[WC] MgHfAg4 (Cmmm), at 6 GPa: DOS near EF (about ±0.2 eV) = 0.392 states/eV per atom
[r2SCAN] orthorhombic W₃Zn₂CdIn₆ intermetallic (Fmmm): mean atomic volume = 18.4 Å3/atom
[PBEsol] orthorhombic Cd₃PbTe₄ (cadmium lead telluride) (Pmm2): effective mass of electrons = 0.24 m0
[LDA+U] cubic perovskite SrFeO3 (Pm-3m), +3% uniaxial strain along [001]: mean atomic volume = 11.1 Å3/atom